Relaxed structures from a DFT study of Sn on Pd's site at the 1/2⟨110⟩ edge dislocation in Pd (Fm-3m)

They can include metastable forms and reference structures, such as a clean host or a free molecule. Learned potentials proposed many of the starting structures, and made any amorphous part.

The defect in the dipole's cell (Pd743Sn), relaxed in PBEsol with the first 510 atoms held:
744
Lattice="42.7653 0 0 0.0709 26.8455 2.3746 0 0 9.4982" pbc="T T T"
Pd 19.952 1.072 0.744
Pd 17.099 1.223 0.717
Pd 42.672 1.163 0.729
Pd 2.759 1.301 0.702
Pd 5.615 1.403 0.681
Pd 8.49 1.445 0.675
Pd 11.375 1.429 0.677
Pd 14.242 1.353 0.69
Pd 28.56 7.422 0.691
Pd 31.296 7.415 0.692
Pd 34.032 7.45 0.688
Pd 25.825 7.469 0.686
Pd 36.768 7.527 0.678
Pd 23.094 7.56 0.677
Pd 17.703 7.836 0.699
Pd 2.09 7.926 0.721
Pd 39.826 1.018 0.753
Pd 15.075 7.994 0.783
Pd 4.701 8.055 0.832
Pd 12.482 8.064 0.921
Pd 9.889 8.043 1.013
Pd 7.291 8.064 0.969
Pd 1.243 3.424 1.444
Pd 15.761 3.484 1.424
Pd 4.111 3.552 1.403
Pd 7.01 3.616 1.367
Pd 9.948 3.619 1.358
Pd 12.875 3.589 1.381
Pd 18.623 3.336 1.463
Pd 41.16 3.28 1.475
Pd 27.237 9.691 1.487
Pd 29.941 9.666 1.484
Pd 32.646 9.678 1.485
Pd 35.349 9.732 1.488
Pd 24.538 9.759 1.493
Pd 38.043 9.832 1.492
Pd 21.853 9.876 1.502
Pd 19.187 10.027 1.525
Pd 40.721 9.968 1.505
Pd 0.616 10.122 1.538
Pd 16.535 10.191 1.566
Pd 3.267 10.27 1.586
Pd 5.924 10.349 1.65
Pd 13.882 10.313 1.624
Pd 40.577 16.795 1.613
Pd 0.483 16.94 1.633
Pd 19.348 16.853 1.617
Pd 16.674 16.993 1.633
Pd 3.171 17.056 1.639
Pd 5.872 17.128 1.643
Pd 11.281 17.143 1.644
Pd 13.982 17.092 1.639
Pd 8.577 17.154 1.645
Pd 11.226 10.348 1.686
Pd 8.577 10.352 1.699
Pd 8.475 5.786 1.98
Pd 11.438 5.781 2
Pd 14.426 5.729 2.107
Pd 5.493 5.775 2.059
Pd 39.642 5.413 2.242
Pd 20.17 5.457 2.229
Pd 42.453 5.544 2.21
Pd 17.334 5.599 2.187
Pd 2.546 5.68 2.16
Pd 22.97 5.331 2.259
Pd 36.852 5.298 2.267
Pd 28.608 11.935 2.284
Pd 31.292 11.929 2.282
Pd 25.925 11.978 2.299
Pd 33.977 11.957 2.293
Pd 36.66 12.037 2.307
Pd 23.247 12.076 2.317
Pd 20.579 12.222 2.337
Pd 39.332 12.167 2.324
Pd 41.996 12.32 2.348
Pd 4.317 26.004 2.342
Pd 12.827 26.043 2.337
Pd 7.152 26.075 2.332
Pd 9.99 26.089 2.332
Pd 17.918 12.384 2.362
Pd 1.894 12.47 2.375
Pd 15.253 12.525 2.39
Pd 4.564 12.58 2.404
Pd 7.238 12.622 2.434
Pd 9.909 12.623 2.443
Pd 12.581 12.602 2.422
Pd 4.473 19.346 2.444
Pd 15.414 19.299 2.449
Pd 7.209 19.397 2.438
Pd 9.945 19.406 2.438
Pd 12.681 19.374 2.441
Pd 41.402 25.748 2.385
Pd 18.509 25.806 2.376
Pd 1.48 25.888 2.362
Pd 15.665 25.943 2.352
Pd 41.786 19.131 2.461
Pd 18.136 19.185 2.457
Pd 1.74 19.254 2.455
Pd 9.933 1.444 3.05
Pd 21.734 7.62 3.048
Pd 38.132 7.58 3.047
Pd 40.849 7.706 3.042
Pd 18.526 1.148 3.105
Pd 41.248 1.09 3.115
Pd 1.333 1.235 3.09
Pd 15.671 1.293 3.078
Pd 4.186 1.359 3.065
Pd 7.05 1.432 3.051
Pd 12.811 1.399 3.056
Pd 27.192 7.44 3.064
Pd 29.928 7.414 3.066
Pd 32.664 7.428 3.065
Pd 24.458 7.51 3.056
Pd 35.4 7.484 3.058
Pd 0.767 7.849 3.065
Pd 19.036 7.759 3.056
Pd 16.382 7.917 3.107
Pd 3.401 8 3.143
Pd 21.947 14.417 3.14
Pd 37.971 14.367 3.131
Pd 13.777 8.047 3.224
Pd 40.634 14.519 3.158
Pd 19.286 14.579 3.166
Pd 0.533 14.671 3.181
Pd 16.62 14.729 3.186
Pd 3.207 14.797 3.197
Pd 13.942 14.833 3.203
Pd 5.89 14.87 3.212
Pd 8.575 14.893 3.223
Pd 11.259 14.882 3.219
Pd 3.027 21.535 3.233
Pd 16.91 21.475 3.249
Pd 5.805 21.612 3.218
Pd 8.577 21.646 3.212
Pd 11.348 21.633 3.215
Pd 14.124 21.575 3.226
Pd 5.997 8.076 3.279
Pd 0.238 21.423 3.258
Pd 8.589 8.047 3.383
Pd 11.187 8.053 3.356
Pd 8.476 3.621 3.733
Pd 11.417 3.611 3.74
Pd 17.194 3.412 3.819
Pd 42.581 3.352 3.835
Pd 2.674 3.493 3.799
Pd 14.322 3.546 3.776
Pd 5.555 3.595 3.758
Pd 39.743 3.211 3.863
Pd 20.046 3.261 3.853
Pd 25.887 9.719 3.865
Pd 28.589 9.673 3.86
Pd 31.293 9.667 3.858
Pd 33.998 9.699 3.861
Pd 23.193 9.812 3.871
Pd 36.698 9.776 3.864
Pd 20.518 9.949 3.886
Pd 39.384 9.897 3.871
Pd 42.053 10.044 3.894
Pd 17.86 10.109 3.918
Pd 1.941 10.2 3.935
Pd 4.595 10.321 3.991
Pd 12.553 10.34 4.032
Pd 15.209 10.262 3.968
Pd 39.249 16.718 3.97
Pd 20.678 16.774 3.976
Pd 18.014 16.927 4.001
Pd 41.91 16.87 4
Pd 1.825 17.003 4.012
Pd 15.33 17.049 4.011
Pd 4.52 17.098 4.015
Pd 7.224 17.146 4.019
Pd 12.632 17.124 4.016
Pd 9.929 17.153 4.02
Pd 18.42 23.614 4.015
Pd 41.49 23.557 4.024
Pd 1.553 23.69 3.998
Pd 15.594 23.741 3.99
Pd 4.367 23.796 3.978
Pd 12.782 23.831 3.973
Pd 7.174 23.86 3.968
Pd 9.977 23.872 3.967
Pd 9.901 10.349 4.076
Pd 7.252 10.355 4.055
Pd 6.989 5.788 4.382
Pd 9.954 5.783 4.352
Pd 12.933 5.767 4.423
Pd 4.006 5.738 4.491
Pd 15.892 5.67 4.529
Pd 21.572 5.391 4.62
Pd 38.245 5.352 4.63
Pd 18.758 5.527 4.585
Pd 41.043 5.477 4.601
Pd 1.108 5.613 4.563
Pd 29.95 11.928 4.655
Pd 32.635 11.937 4.661
Pd 24.585 12.019 4.683
Pd 27.267 11.95 4.665
Pd 35.319 11.989 4.675
Pd 21.912 12.145 4.7
Pd 37.998 12.097 4.69
Pd 40.665 12.242 4.71
Pd 19.249 12.303 4.723
Pd 0.562 12.397 4.736
Pd 42.824 25.82 4.747
Pd 17.086 25.878 4.738
Pd 2.899 25.951 4.726
Pd 5.735 26.046 4.71
Pd 14.246 25.999 4.718
Pd 8.571 26.089 4.706
Pd 11.409 26.073 4.708
Pd 3.228 12.533 4.763
Pd 16.587 12.46 4.75
Pd 5.901 12.609 4.794
Pd 8.574 12.625 4.817
Pd 11.244 12.617 4.81
Pd 13.917 12.572 4.78
Pd 19.489 19.117 4.83
Pd 40.437 19.062 4.831
Pd 0.378 19.195 4.834
Pd 16.778 19.246 4.829
Pd 3.105 19.305 4.824
Pd 14.048 19.342 4.819
Pd 5.841 19.377 4.815
Pd 8.577 19.406 4.812
Pd 11.313 19.395 4.813
Pd 5.615 1.403 5.43
Pd 8.49 1.445 5.424
Pd 11.375 1.429 5.426
Pd 14.242 1.353 5.44
Pd 28.56 7.422 5.44
Pd 31.296 7.415 5.441
Pd 34.032 7.45 5.437
Pd 25.825 7.469 5.435
Pd 36.768 7.527 5.427
Pd 23.094 7.56 5.426
Pd 39.493 7.641 5.417
Pd 20.381 7.686 5.423
Pd 17.703 7.836 5.448
Pd 42.196 7.776 5.423
Pd 39.826 1.018 5.502
Pd 19.952 1.072 5.493
Pd 17.099 1.223 5.466
Pd 42.672 1.163 5.478
Pd 2.759 1.301 5.452
Pd 2.09 7.926 5.47
Pd 15.075 7.994 5.532
Pd 23.279 14.343 5.501
Pd 36.638 14.301 5.492
Pd 39.303 14.441 5.519
Pd 20.617 14.498 5.528
Pd 41.965 14.597 5.545
Pd 4.701 8.055 5.581
Pd 1.869 14.739 5.564
Pd 17.954 14.658 5.551
Pd 4.548 14.841 5.579
Pd 15.282 14.788 5.569
Pd 7.233 14.886 5.593
Pd 9.917 14.891 5.597
Pd 12.601 14.864 5.586
Pd 18.308 21.413 5.638
Pd 41.603 21.359 5.647
Pd 1.634 21.482 5.619
Pd 15.515 21.529 5.611
Pd 4.417 21.579 5.599
Pd 7.191 21.635 5.588
Pd 9.963 21.645 5.587
Pd 12.735 21.609 5.594
Pd 7.291 8.064 5.718
Pd 12.482 8.064 5.67
Pd 9.889 8.043 5.763
Pd 7.01 3.616 6.116
Pd 9.948 3.619 6.107
Pd 12.875 3.589 6.13
Pd 18.623 3.336 6.212
Pd 41.16 3.28 6.225
Pd 1.243 3.424 6.193
Pd 15.761 3.484 6.173
Pd 4.111 3.552 6.153
Pd 27.237 9.691 6.236
Pd 29.941 9.666 6.233
Pd 32.646 9.678 6.234
Pd 35.349 9.732 6.237
Pd 24.538 9.759 6.242
Pd 38.043 9.832 6.241
Pd 21.853 9.876 6.251
Pd 19.187 10.027 6.274
Pd 40.721 9.968 6.254
Pd 0.616 10.122 6.287
Pd 16.535 10.191 6.316
Pd 3.267 10.27 6.336
Pd 5.771 23.834 6.346
Pd 8.575 23.873 6.341
Pd 11.379 23.858 6.343
Pd 5.924 10.349 6.399
Pd 11.226 10.348 6.435
Pd 13.882 10.313 6.373
Pd 8.577 10.352 6.448
Pd 40.577 16.795 6.362
Pd 0.483 16.94 6.382
Pd 19.348 16.853 6.366
Pd 16.674 16.993 6.382
Pd 3.171 17.056 6.388
Pd 5.872 17.128 6.392
Pd 11.281 17.143 6.393
Pd 13.982 17.092 6.388
Pd 8.577 17.154 6.395
Pd 0.141 23.626 6.385
Pd 2.961 23.748 6.362
Pd 17.005 23.681 6.376
Pd 14.187 23.792 6.355
Pd 8.475 5.786 6.729
Pd 11.438 5.781 6.749
Pd 5.493 5.775 6.808
Pd 17.334 5.599 6.937
Pd 2.546 5.68 6.909
Pd 14.426 5.729 6.856
Pd 22.97 5.331 7.008
Pd 36.852 5.298 7.016
Pd 39.642 5.413 6.991
Pd 20.17 5.457 6.978
Pd 42.453 5.544 6.959
Pd 28.608 11.935 7.033
Pd 31.292 11.929 7.031
Pd 25.925 11.978 7.048
Pd 33.977 11.957 7.042
Pd 36.66 12.037 7.057
Pd 23.247 12.076 7.066
Pd 20.579 12.222 7.086
Pd 39.332 12.167 7.073
Pd 41.996 12.32 7.097
Pd 17.918 12.384 7.111
Pd 1.894 12.47 7.124
Pd 15.253 12.525 7.139
Pd 41.402 25.748 7.134
Pd 18.509 25.806 7.125
Pd 1.48 25.888 7.111
Pd 15.665 25.943 7.102
Pd 4.317 26.004 7.091
Pd 12.827 26.043 7.086
Pd 7.152 26.075 7.082
Pd 9.99 26.089 7.081
Pd 4.564 12.58 7.153
Pd 7.238 12.622 7.183
Pd 9.909 12.623 7.192
Pd 12.581 12.602 7.171
Pd 41.786 19.131 7.21
Pd 18.136 19.185 7.206
Pd 1.74 19.254 7.204
Pd 4.473 19.346 7.193
Pd 15.414 19.299 7.198
Pd 7.209 19.397 7.187
Pd 9.945 19.406 7.187
Pd 12.681 19.374 7.19
Pd 1.333 1.235 7.839
Pd 15.671 1.293 7.827
Pd 4.186 1.359 7.814
Pd 7.05 1.432 7.799
Pd 9.933 1.444 7.799
Pd 12.811 1.399 7.805
Pd 27.192 7.44 7.813
Pd 29.928 7.414 7.815
Pd 32.664 7.428 7.814
Pd 24.458 7.51 7.805
Pd 35.4 7.484 7.807
Pd 21.734 7.62 7.797
Pd 38.132 7.58 7.796
Pd 40.849 7.706 7.791
Pd 0.767 7.849 7.814
Pd 19.036 7.759 7.804
Pd 18.526 1.148 7.854
Pd 41.248 1.09 7.864
Pd 16.382 7.917 7.856
Pd 3.401 8 7.892
Pd 21.947 14.417 7.889
Pd 37.971 14.367 7.88
Pd 40.634 14.519 7.907
Pd 19.286 14.579 7.915
Pd 0.533 14.671 7.93
Pd 16.62 14.729 7.935
Pd 3.207 14.797 7.946
Pd 13.777 8.047 7.973
Pd 5.997 8.076 8.028
Pd 13.942 14.833 7.953
Pd 5.89 14.87 7.961
Pd 8.575 14.893 7.972
Pd 11.259 14.883 7.968
Pd 0.238 21.423 8.007
Pd 3.027 21.535 7.982
Pd 16.91 21.475 7.998
Pd 5.805 21.612 7.967
Pd 8.577 21.646 7.961
Pd 11.348 21.633 7.964
Pd 14.124 21.575 7.975
Pd 8.589 8.047 8.132
Pd 11.187 8.053 8.105
Pd 2.674 3.493 8.548
Pd 14.322 3.546 8.525
Pd 5.555 3.595 8.507
Pd 8.476 3.621 8.482
Pd 11.417 3.611 8.489
Pd 39.743 3.211 8.612
Pd 20.046 3.261 8.602
Pd 17.194 3.412 8.568
Pd 42.581 3.352 8.584
Pd 25.887 9.719 8.614
Pd 28.589 9.673 8.609
Pd 31.293 9.667 8.607
Pd 33.998 9.699 8.61
Pd 23.193 9.812 8.62
Pd 36.698 9.776 8.613
Pd 20.518 9.949 8.635
Pd 39.384 9.897 8.62
Pd 42.053 10.044 8.642
Pd 17.86 10.109 8.667
Pd 1.941 10.2 8.684
Pd 4.595 10.321 8.74
Pd 15.209 10.262 8.717
Pd 39.249 16.718 8.719
Pd 20.678 16.774 8.725
Pd 18.014 16.927 8.75
Pd 41.91 16.87 8.749
Pd 1.553 23.69 8.748
Pd 15.594 23.741 8.739
Pd 4.367 23.796 8.727
Pd 12.782 23.831 8.722
Pd 7.174 23.86 8.717
Pd 9.977 23.872 8.716
Pd 9.901 10.349 8.825
Pd 12.553 10.34 8.781
Pd 7.252 10.355 8.804
Pd 1.825 17.003 8.761
Pd 15.33 17.049 8.76
Pd 4.52 17.098 8.764
Pd 7.224 17.146 8.768
Pd 12.632 17.124 8.765
Pd 9.929 17.153 8.769
Pd 18.42 23.614 8.764
Pd 41.49 23.557 8.773
Pd 6.989 5.788 9.131
Pd 9.954 5.783 9.101
Pd 4.006 5.738 9.24
Pd 12.933 5.767 9.172
Pd 18.758 5.527 9.334
Pd 1.108 5.613 9.312
Pd 15.892 5.67 9.278
Pd 21.572 5.391 9.368
Pd 38.245 5.352 9.379
Pd 41.043 5.477 9.35
Pd 29.95 11.928 9.404
Pd 32.635 11.937 9.41
Pd 24.585 12.02 9.431
Pd 27.267 11.95 9.414
Pd 35.319 11.989 9.424
Pd 21.912 12.145 9.449
Pd 37.998 12.097 9.438
Pd 40.665 12.242 9.459
Pd 19.249 12.303 9.472
Pd 0.562 12.397 9.485
Pd 3.228 12.533 9.512
Pd 16.587 12.46 9.499
Pd 5.901 12.609 9.543
Pd 13.917 12.572 9.529
Pd 42.824 25.82 9.496
Pd 17.086 25.878 9.487
Pd 2.899 25.951 9.474
Pd 5.735 26.046 9.459
Pd 14.246 25.999 9.467
Pd 8.571 26.089 9.455
Pd 11.409 26.073 9.457
Pd 8.574 12.625 9.566
Pd 11.244 12.617 9.559
Pd 19.489 19.117 9.579
Pd 40.437 19.062 9.58
Pd 0.378 19.195 9.583
Pd 16.778 19.246 9.578
Pd 3.105 19.305 9.573
Pd 14.048 19.342 9.568
Pd 5.841 19.377 9.564
Pd 8.577 19.406 9.561
Pd 11.313 19.395 9.562
Pd 39.493 7.641 10.166
Pd 20.381 7.686 10.172
Pd 42.196 7.776 10.172
Pd 23.279 14.343 10.25
Pd 36.638 14.301 10.241
Pd 39.303 14.441 10.268
Pd 20.617 14.498 10.277
Pd 41.965 14.597 10.294
Pd 1.869 14.739 10.313
Pd 17.954 14.658 10.3
Pd 4.548 14.841 10.328
Pd 15.282 14.788 10.318
Pd 7.233 14.886 10.342
Pd 9.917 14.891 10.346
Pd 12.601 14.864 10.335
Pd 4.417 21.579 10.348
Pd 7.191 21.635 10.337
Pd 9.963 21.645 10.336
Pd 12.735 21.609 10.343
Pd 18.308 21.413 10.386
Pd 41.603 21.359 10.396
Pd 1.634 21.482 10.368
Pd 15.515 21.529 10.36
Pd 0.141 23.626 11.134
Pd 2.961 23.748 11.111
Pd 17.005 23.681 11.125
Pd 5.771 23.834 11.095
Pd 14.187 23.792 11.104
Pd 8.575 23.873 11.09
Pd 11.379 23.858 11.092
Pd 28.475 0.741 0.785
Pd 31.315 0.732 0.786
Pd 25.637 0.815 0.781
Pd 34.151 0.788 0.783
Pd 22.798 0.929 0.766
Pd 36.987 0.887 0.772
Pd 29.904 2.944 1.528
Pd 27.1 2.984 1.524
Pd 32.708 2.968 1.527
Pd 35.515 3.038 1.519
Pd 24.288 3.069 1.513
Pd 38.331 3.146 1.501
Pd 21.464 3.191 1.492
Pd 24.656 16.544 1.53
Pd 27.312 16.471 1.463
Pd 35.271 16.509 1.517
Pd 37.923 16.639 1.572
Pd 22.005 16.692 1.581
Pd 28.675 18.757 2.133
Pd 31.27 18.758 2.12
Pd 33.859 18.742 2.241
Pd 25.755 5.238 2.277
Pd 28.53 5.184 2.285
Pd 31.3 5.177 2.287
Pd 34.073 5.218 2.281
Pd 26.086 18.763 2.267
Pd 36.458 18.839 2.371
Pd 23.481 18.886 2.388
Pd 20.831 19.043 2.445
Pd 39.099 18.989 2.441
Pd 27.067 25.415 2.434
Pd 29.957 25.373 2.428
Pd 32.849 25.397 2.436
Pd 24.21 25.516 2.424
Pd 35.707 25.479 2.429
Pd 38.556 25.604 2.407
Pd 21.358 25.656 2.4
Pd 24.217 0.869 3.149
Pd 21.375 0.999 3.13
Pd 38.406 0.951 3.138
Pd 27.285 14.211 3.078
Pd 29.957 14.193 3.059
Pd 32.629 14.199 3.071
Pd 35.303 14.249 3.102
Pd 24.613 14.282 3.111
Pd 29.895 0.729 3.161
Pd 27.052 0.778 3.16
Pd 32.738 0.76 3.162
Pd 35.57 0.834 3.154
Pd 22.541 21.204 3.316
Pd 37.357 21.156 3.328
Pd 19.708 21.345 3.277
Pd 40.2 21.291 3.286
Pd 34.439 21.049 3.414
Pd 25.442 21.076 3.393
Pd 28.42 21.031 3.484
Pd 31.462 21.028 3.495
Pd 28.639 16.466 3.811
Pd 31.287 16.463 3.805
Pd 25.692 3.026 3.896
Pd 28.502 2.96 3.901
Pd 31.307 2.952 3.902
Pd 34.114 3.002 3.9
Pd 22.877 3.126 3.879
Pd 36.923 3.089 3.886
Pd 25.983 16.496 3.872
Pd 33.942 16.473 3.859
Pd 23.33 16.612 3.932
Pd 36.597 16.566 3.921
Pd 21.257 23.468 4.042
Pd 26.979 23.223 4.116
Sn 29.947 23.169 4.125
Pd 32.922 23.208 4.121
Pd 24.111 23.325 4.077
Pd 35.794 23.285 4.086
Pd 38.65 23.415 4.051
Pd 32.565 18.742 4.547
Pd 29.971 18.773 4.48
Pd 24.363 5.281 4.644
Pd 27.379 18.747 4.571
Pd 27.143 5.206 4.657
Pd 29.915 5.175 4.661
Pd 32.686 5.192 4.66
Pd 35.462 5.254 4.651
Pd 24.787 18.81 4.709
Pd 35.156 18.774 4.686
Pd 37.772 18.913 4.789
Pd 22.163 18.965 4.799
Pd 28.511 25.38 4.813
Pd 31.404 25.37 4.814
Pd 34.28 25.435 4.811
Pd 25.637 25.463 4.807
Pd 37.133 25.539 4.793
Pd 22.782 25.584 4.787
Pd 19.932 25.731 4.762
Pd 39.981 25.675 4.771
Pd 28.622 14.199 5.439
Pd 31.292 14.193 5.436
Pd 28.474 0.745 5.532
Pd 31.316 0.736 5.533
Pd 25.637 0.815 5.529
Pd 34.152 0.788 5.533
Pd 22.798 0.929 5.515
Pd 36.986 0.887 5.521
Pd 25.948 14.237 5.469
Pd 33.966 14.215 5.46
Pd 23.987 21.136 5.722
Pd 35.904 21.096 5.738
Pd 38.783 21.224 5.679
Pd 21.121 21.276 5.669
Pd 26.946 21.041 5.832
Pd 32.934 21.028 5.849
Pd 29.945 21.026 5.904
Pd 21.464 3.19 6.242
Pd 27.311 16.47 6.214
Pd 29.963 16.469 6.173
Pd 32.614 16.459 6.202
Pd 27.1 2.983 6.274
Pd 29.904 2.951 6.274
Pd 32.707 2.968 6.276
Pd 35.516 3.038 6.269
Pd 24.288 3.069 6.263
Pd 38.331 3.146 6.25
Pd 24.655 16.543 6.279
Pd 35.271 16.509 6.266
Pd 37.923 16.639 6.321
Pd 22.005 16.692 6.33
Pd 37.221 23.346 6.442
Pd 22.685 23.393 6.433
Pd 19.837 23.542 6.403
Pd 40.072 23.486 6.412
Pd 28.461 23.202 6.514
Pd 31.437 23.196 6.518
Pd 34.35 23.237 6.478
Pd 25.553 23.266 6.47
Pd 28.671 18.764 6.887
Pd 31.271 18.765 6.873
Pd 25.755 5.237 7.026
Pd 28.53 5.184 7.035
Pd 31.3 5.178 7.037
Pd 34.073 5.217 7.031
Pd 33.86 18.741 6.989
Pd 26.083 18.761 7.016
Pd 36.458 18.838 7.12
Pd 23.48 18.885 7.137
Pd 21.358 25.656 7.149
Pd 20.831 19.042 7.194
Pd 39.099 18.988 7.19
Pd 27.07 25.417 7.186
Pd 29.957 25.376 7.198
Pd 32.846 25.399 7.188
Pd 24.212 25.517 7.171
Pd 35.705 25.479 7.176
Pd 38.556 25.604 7.156
Pd 27.285 14.211 7.827
Pd 29.957 14.195 7.807
Pd 32.629 14.199 7.82
Pd 29.895 0.733 7.903
Pd 27.057 0.77 7.907
Pd 32.732 0.752 7.908
Pd 35.568 0.831 7.903
Pd 24.219 0.866 7.898
Pd 38.405 0.95 7.886
Pd 21.376 0.998 7.879
Pd 35.303 14.249 7.851
Pd 24.613 14.282 7.86
Pd 19.71 21.346 8.026
Pd 40.198 21.292 8.036
Pd 25.453 21.078 8.143
Pd 22.545 21.204 8.065
Pd 37.354 21.157 8.077
Pd 34.43 21.05 8.163
Pd 28.45 21.037 8.255
Pd 31.437 21.032 8.264
Pd 25.696 3.02 8.644
Pd 34.109 2.996 8.648
Pd 22.878 3.125 8.628
Pd 36.921 3.087 8.635
Pd 25.983 16.496 8.622
Pd 28.638 16.467 8.559
Pd 31.288 16.463 8.553
Pd 33.943 16.474 8.608
Pd 31.305 2.95 8.652
Pd 28.503 2.958 8.65
Pd 23.329 16.612 8.681
Pd 36.598 16.567 8.67
Pd 24.118 23.323 8.826
Pd 35.788 23.284 8.834
Pd 38.648 23.415 8.8
Pd 21.26 23.467 8.791
Pd 26.992 23.223 8.862
Pd 29.948 23.196 8.881
Pd 32.909 23.207 8.868
Pd 29.971 18.771 9.232
Pd 32.566 18.746 9.294
Pd 27.378 18.751 9.317
Pd 27.144 5.205 9.406
Pd 29.915 5.174 9.411
Pd 32.686 5.191 9.409
Pd 24.364 5.28 9.392
Pd 35.461 5.253 9.399
Pd 35.156 18.775 9.435
Pd 24.786 18.812 9.459
Pd 37.772 18.914 9.538
Pd 22.163 18.965 9.548
Pd 37.131 25.537 9.541
Pd 22.784 25.583 9.535
Pd 19.933 25.731 9.512
Pd 39.98 25.675 9.519
Pd 28.509 25.384 9.559
Pd 31.406 25.375 9.56
Pd 34.279 25.43 9.558
Pd 25.638 25.459 9.555
Pd 25.948 14.238 10.218
Pd 28.621 14.197 10.188
Pd 31.293 14.191 10.184
Pd 33.967 14.216 10.209
Pd 38.784 21.224 10.428
Pd 21.121 21.276 10.418
Pd 23.985 21.136 10.471
Pd 35.906 21.096 10.487
Pd 26.935 21.043 10.57
Pd 29.944 21.029 10.633
Pd 32.943 21.028 10.589
Pd 29.963 16.459 10.921
Pd 32.613 16.46 10.95
Pd 28.459 23.2 11.234
Pd 31.438 23.193 11.237
Pd 34.352 23.235 11.229
Pd 25.551 23.264 11.221
Pd 37.222 23.346 11.191
Pd 22.685 23.394 11.182
Pd 19.836 23.542 11.151
Pd 40.072 23.486 11.16
